Simulation summary

compound & symmetry & system & method & WF [eV] \\
\hline
Ni2SeS(11-20) & P-6m2, hexagonal & 3.6 Å film & GGA-PBE & 4.8 \\